{"formula": "wurtzite aluminum arsenide (10-10) surface", "sg": "P63mc, #186", "case": "slab thickness = 17.4 Å", "xc": "WC", "E_vac − E_VBM [eV]": 5.34, "experiment": "AlAs (F-43m): ionisation energy 6 eV"}